DFT results

Within BEEF-vdW, Ru2NiSn3 (Cmmm) (on the lattice of Fe2NiSn3) is found to have an electronic density of states near the Fermi level (within about 0.2 eV) of 0.652 states/eV per atom and a maximum atom-resolved spin moment of 0.566 μ_B. Within DFT (PBEsol), Hf₄TlGaN₂ (#187) is found to have a formation energy from the elements of -1.18 eV atom⁻¹. CuGePS (#160) (+4.5% [0001]/[11̄00] shear strain) was studied in DFT-LDA, where its electronic density of states near the Fermi level (within about 0.2 eV) equals 0.084 states/eV per atom. Within r2SCAN+D3(BJ), In3GaTeSe3 (Pm) (Pm order with 28% unlike pairs) (remark: doubtful: it includes the strain energy of another functional's geometry) is found to have a relative energy vs. the Pm ordering with 39% heteroatomic pairs of -0.123 meV per atom. Within TM, BeCu₂GeS₄ (#40) (remark: doubtful: it includes the strain energy of another functional's geometry) is found to have a formation energy from the elements of -0.48 eV atom⁻¹. Within DFT (PBEsol), Cd₅ZnS₃Se₃ (#156) is found to have a harmonic average of the effective mass of holes over crystal directions of 0.225 mₑ. Within DFT (PBEsol), Sc₄ZrAg (#123) (+1.6% isotropic strain within the (001) plane) is found to have a volume of 22.3 Å³ per atom. CaMgPb2P4 (I-4) was studied in DFT (r2SCAN), where its volume equals 28.7 Å³ per atom. TiNb₂Mo₃ (#65) (+1.5% isotropic strain within the (010) plane) was studied in PBEsol+DMFT, where its largest screened d-shell local moment in the paramagnetic phase equals 0.128 μ_B, its largest instantaneous d-electron local moment equals 1.771 μ_B and its effective mass enhancement equals 1.125. InTeBr (#12) (at the lattice parameters of RhTeBr) was studied in r2SCAN+D3(BJ), where its electronic density of states near the Fermi level (within about 0.2 eV) equals 0.077 states/eV per atom. YSc₂Hf₃N₆ (#12) was studied in BEEF-vdW (remark: doubtful: it includes the strain energy of another functional's geometry), where its formation energy from the elements equals -1.80 eV atom⁻¹. SnPb₅SeTe₅ (#8) was studied in MS-B86bl (remark: doubtful), where its harmonic average of the effective mass of holes over crystal directions equals 0.107 mₑ.